DFT results

amorphous mixed oxide of indium, gallium and zinc in the atomic proportions 1:1:4, O atom (bonded to 4 Zn at 1.95 to 2.01 Å), defect-free, quenched sample 1 | LAK on r²SCAN geometries (remark: such values missed their lab check; a learned potential made the glass; the sign means little, as η is near 1) | C_Q (e²qQ/h) of ¹⁷O: 2.32 MHz
clean InN(11-20), reaction Ga (adatom) + In (top layer) → Ga (top layer) + In (adatom) (an adatom's exchange into the top layer), 1.40 nm² cell | RPBE//r²SCAN+rVV10 (remark: not checked against measurements) | activation barrier from an intermediate: 1.11 eV | reverse reaction barrier: 2.22 eV | overall energy barrier (largest rise from any state to a later one): 1.11 eV
pristine surface of amorphous InGaZnO₄, C atom (bonded to 2 H, C and Zn, and to Zn of the surface) of intact adsorbed ZnEt2, coverage 0.86 per nm² | PBEsol ΔSCF on r²SCAN+rVV10 geometries (remark: its lab check passed, but had no case like this; one small patch, and a learned potential made the glass; at best metastable, as a reacted form is lower) | C 1s core-electron binding energy (CEBE) from the adsorbate-free substrate's vacuum level on a scale anchored to one measured line: 290.34 eV
gas-phase bond cleavage of the SnF cation yielding Sn + F⁺ | ωB97M-V//ωB97X-D3(BJ) (remark: not checked against measurements; an atom's spin-orbit lowering may be too small) | D(0 K): 15.13 eV
gaseous BiPh3, name: triphenylbismuth | ωB97M-V//ωB97X-D3(BJ) (remark: not checked against measurements) | vertical ionization energy: 8.12 eV | adiabatic ionisation energy: 7.65 eV
gaseous SnCl2(NHMe2) | PBE0-D3(BJ) | μ: 5.95 D | highest occupied molecular orbital eigenvalue, ε_HOMO: -7.05 eV | calculated HOMO-LUMO separation: 5.85 eV | ZPE: 256.4 kJ/mol | standard molar entropy at 298 K: 413 J/(mol K) | calculated harmonic wavenumber of the strongest IR absorption band: 304 1/cm
MoOBr₂_ads → MoOBr_ads + Br_ads on silicon-terminated Mo₃Si(110) | RPBE//rev-vdW-DF2 (remark: this method puts whole depositions too far uphill) | ΔE of reaction with adsorbates at infinite separation: -0.19 eV
one Mo atom on free-standing monolayer h-BN with a four-atom hole (one B and its three neighbours) | HSE06+rVV10 on r²SCAN+rVV10 geometries (remark: the same calculation in r2SCAN+rVV10 missed its lab check) | depth of the deepest binding site below the free-atom energy (positive if bound): 2.70 eV | ΔE_min (ref. adatom on pristine sheet): -2.47 eV
the reaction OBO* → BO* + O* on Ir(111) | harmonic transition-state theory on optB88-vdW//rev-vdW-DF2 (remark: the same calculation in rev-vdW-DF2 missed its lab check on barriers) | log10 k_fwd (s⁻¹) at 200 °C: -3.9 | log10 k_fwd (s⁻¹) at 300 °C: -1.0 | log10 k_fwd (s⁻¹) at 400 °C: 1.0 | log10(k_rev/s⁻¹) at 300 °C, per site at unit coverages: 4.0
gas-phase electron-impact dissociative ionization CHF₂CH₂ + e⁻ → CH₂⁺ + CHF₂ + 2e⁻, parent molecule: 2,2-difluoroethyl radical | PBE0-D3(BJ)//ωB97X-D3(BJ) (remark: not checked against measurements) | thermodynamic energy threshold E_thr at 0 K: 14.79 eV
gas-phase reaction cyclo[C(O)CH2CHCHCHCHCHCH] → cyclo[C(O)CH2CHCHCHCHCCH] + H | CCSD(T)//PBE0-D3(BJ) (remark: not checked against measurements; a species has a lower, rearranged form) | ΔrH(298 K): 411.7 kJ/mol
a free-standing (111) film of 5 cation layers cut from cubic P-43m ZrO2, with 2 × (O replaced by 2 F) on each face per 45 Å² cell | PBEsol on r²SCAN+rVV10 geometries (remark: not checked against measurements) | ΔE_bulk of the parent phase relative to the m-phase (P21/c): 100.1 meV per cation
HCP Ti (0001)/BCC Mo (110) heterostructure, the lowest in energy of 3 small samples, listed from the bottom up, matched at 14:15 surface cells, strained by up to 0.7%, close-packed rows parallel, with about 25% of the atoms exchanged at random between the two interfacial planes | PBEsol + Landauer transport (remark: the same calculation in r2SCAN missed its lab check on sharp joins of pure metals; the mixing is imposed, and needn't be stable; may not be converged; its magnetic state is unsure) | spin-resolved specific resistance (spin up): 4.19 fΩ m² | spin-down resistance-area product: 4.19 fΩ m²
zinc blende gallium(III) antimonide, Sn_Ga defect | DD-RSH-CAM | shortest Sn–Sb bond length, q = +1: 2.77 Å | Sn off-site displacement, q = +1: 0.04 Å
a Si dangling bond (backed by two O and one Si) near the interface of SiO2 on Si(110), 1.4 Å into the amorphous SiO2 from interface 1, total charge 0, reaction: Si• + NH3 → Si-NH2 + H | LC-ωPBE (remark: one path at one site in one model; the released atom ends up bonded, not free; an end point may not be fully relaxed; not checked against measurements) | energy of the initial state with respect to the neutral dangling bond plus free NH₃: 0.45 eV
zinc blende gallium monophosphide in F4̄3m, Pᵢ defect, in its lowest form at each charge | r²SCAN (remark: not checked against measurements) | Ω_rel at q = 0: 22.3 Å3 | lower bound over defect orientations of the formation energy change per unit tensile biaxial strain in the (001) plane, defect charge 0: -151 meV/% | upper bound over defect orientations of the formation energy change per unit tensile biaxial strain in the (001) plane, defect charge 0: -120 meV/% | minimum ∂E_form/∂ε over orientations, uniaxial tension along [110] with lateral relaxation, charge state 0: -123 meV/% | highest slope of formation energy vs. tensile strain among defect orientations, uniaxial stress along [110], charge 0: 5 meV/%
a free-standing (111) film of 5 cation layers cut from polar orthorhombic (Pca21) HfO2, polar axis c, with 1 HCl taken up on each face per 45 Å² cell | r²SCAN on r²SCAN+rVV10 geometries (remark: not checked against measurements) | ΔE_bulk of the parent phase relative to the m-phase (P21/c): 61.7 meV per cation
a-SiO₂ (4.1 Si-CH₃/nm²), etch step (*O)3Si(CH3) + HCl(g) → (*O)2SiCl(CH3) + *OH (HCl breaking the Si-O back bond), at the Si that starts bonded to O at 1.62, O at 1.64, O at 1.67 and C at 1.85 Å, whose 1.62 Å bond breaks, 1.45 nm² cell | r²SCAN+rVV10 (remark: may include the release of crowding strain; one patch of a glass that a learned potential made; one site of one small amorphous model; charges from the smooth valence density) | total Bader charge of the gas-derived atoms in the adsorbed product state: -0.10 e
amorphous mixed oxide of indium, gallium and zinc in the atomic proportions 3:2:1, O atom (bonded to 2 In and 2 Ga; 2.57 Å from the defect) at interstitial H (charge -1; as H on metal; nearest metals In at 1.7 Å, In at 2.0 Å, Ga at 2.6 Å, Ga at 2.7 Å and Ga at 3.5 Å) | r²SCAN (remark: such values missed their lab check; a learned potential made the glass; usually not the lowest form at this charge) | C_Q (e²qQ/h) of ¹⁷O: -2.95 MHz | η (EFG): 0.75
ordered In₀.₁₂₅Al₀.₈₇₅N in Cm, Na_Al defect, an ordered alloy, on the 2a site with 4 N neighbours at a mean 1.91 Å, with chemical potentials relative to the elements of -0.84 eV for Na and -3.06 eV for Al | r²SCAN with HSE06 band edges (remark: not converged with the cell's size; not checked against measurements) | E_form at the VBM (q = -2): 7.95 eV | formation energy for EF in the middle of the band gap: 3.42 eV
β-Si3N4(10-10) with 4.5 NH2 and 4.5 NH per nm², reaction N-H* + Hf(NMe2)4 → N-Hf(NMe2)3* + HNMe2 (first ligand exchange), 1.32 nm² cell | r²SCAN+rVV10 | transition-state interatomic distance of the H–N bond made in the reaction: 1.48 Å | transition-state interatomic distance of the Hf–N bond made in the reaction: 2.32 Å | TS bond length of the N–H bond that is cleaved: 1.17 Å | TS bond length of the Hf–N bond that is cleaved: 2.43 Å | lower bound on ν‡ (imaginary mode, absolute value): 470 1/cm
monoclinic Hf₀.₅Zr₀.₅O₂ of space group P21/c doped with La (3.12% of cation sites) and Sc (3.12% of cation sites), compensated by vacancies on 1.56% of O sites, stress-free, one quasi-random Hf15Zr15LaScO63 cell | r²SCAN+rVV10 (remark: not checked against measurements) | relative energy (polar Pca2_1 phase = 0): -24.9 meV per formula unit
Si–O bond cleavage in Si(OSiH₃)(OH)₂-OSiH₃ (a cluster model of SiO₂) by aqueous F⁻ in the presence of NH₄⁺, 3 further explicit waters, etchant at 1 mol/L, its parts already together, an alternative to the lowest path found, associative path | ωB97M-V/SMD//B3LYP-D4 (remark: this method missed its lab check) | Gibbs free energy barrier at 25 °C (largest rise from the reactants or any preceding minimum): 69.4 kJ/mol
surface reaction TiCl₄* + AlCl₃* → AlCl₄* + TiCl₃* on the Al-terminated γ-TiAl(110) surface | rev-vdW-DF2 (remark: this method missed its lab check; close to its periodic image, so may depend on the cell's size) | activation energy relative to the separately adsorbed reactants: 0.93 eV